- Si$_3$Ge$_2$Sn (Imm2), (001) in-plane biaxial strain of -1.2%: GFN1-xTB (tight binding) mean atomic volume 24 Å³/atom